Calculated properties

ferroelectric orthorhombic hafnium dioxide, Y at the Hf position (YHf), μ_tot(q = 0) = 1 μB, μ_tot(q = -1) = 0 μB by HISS (remark: the same atoms are lower as another defect; such values missed their lab check) → luminescence band width at 0 K for capture of an electron by the defect with charge 0 0.55 eV